{"formula": "Fr3KBr3Cl", "sg": "Amm2, orthorhombic", "xc": "HSE06", "calculated band gap [eV]": 4.99}
{"formula": "NiAuIn2", "sg": "P-3m1, trigonal", "case": "(10-10) face, t_film = 7.2 Å", "xc": "HSE06", "remark": "doubtful", "work function [eV]": 3.91}
{"formula": "Ru4RhAl5", "sg": "P4/mmm", "case": "Fe substituting for Ru (site 1 of 2), 1 in 16", "xc": "MACE-MPA-0 (machine-learned potential)", "substitution energy [eV]": 0.68}
{"formula": "Al2SnWO8", "sg": "Cm", "case": "Sb substituting for Sn, 1 in 4", "xc": "r2SCAN+D3(BJ)-ATM", "substitution energy [eV]": 1.15}
{"formula": "MgYPt2P2", "sg": "P63/mmc, hexagonal", "case": "Lu at the Y position, substitution level 1/6", "xc": "BEEF-vdW", "remark": "doubtful: it includes the strain energy of another functional's geometry", "substitution energy [eV]": 0.44}
{"formula": "Ti5Sb3", "case": "(101) slab, roughly 7 angstroms thick", "xc": "LDA", "work function [eV]": 3.86}
{"formula": "FePt3", "sg": "P63/mmc, hexagonal", "case": "(0001) face, t_film = 8.9 Å", "xc": "r²SCAN", "largest spin moment on one atom [μB]": 3.573}
{"formula": "PbTe3", "sg": "P4/nmm, tetragonal", "case": "(100) face, t_film = 11.2 Å", "xc": "PBEsol", "density of states within about 0.2 eV of the Fermi level [states/eV per atom]": 0.384}
{"formula": "perovskite LaNiO3", "sg": "R-3c, rhombohedral", "case": "vanadium at the Ni position, substitution level 1/8", "xc": "PBEsol", "spin polarisation near the Fermi level [%]": -8.01, "net spin moment of the cell [μB]": 3.349, "largest spin moment on one atom [μB]": 0.774}
{"formula": "TaW7", "sg": "P-4m2, tetragonal", "xc": "HISS", "density of states within about 0.4 eV of the Fermi level [states/eV per atom]": 0.398}
{"formula": "Y6GaSn2", "sg": "P-62m, hexagonal", "case": "(10-10) face, t_film = 7.1 Å", "xc": "optB88-vdW", "density of states within about 0.2 eV of the Fermi level [states/eV per atom]": 1.574}
{"formula": "BaP2O4H4", "sg": "Ccce, orthorhombic", "case": "neutral Cu at an interstitial site, supercell size: 44 atoms", "xc": "rVV10", "net spin moment of the cell [μB]": 1, "largest spin moment on one atom [μB]": 0.107}